Calculated properties

Task: estimate the r2SCAN+rVV10 result for HfSe2 (P-3m1) (1T polytype).
Answer: Bader charge of Se (on the site beside 3 Hf) -1.01 e and Bader charge of Hf (on the site beside 6 Se) 2.03 e